Calculated properties

orthorhombic CuIrNiS4 (No. 74), cobalt dopant on a nickel site, 1 of 4 replaced | vdW-DF | density of electronic states g(E) within roughly 0.4 eV on either side of the Fermi level 0.585 states/eV per atom
InGaNAs (Cm), P substituting for N (next to 1 Ga and 3 In), 1 in 8 | LDA | density of electronic states g(E) within roughly 0.4 eV on either side of the Fermi level 0.151 states/eV per atom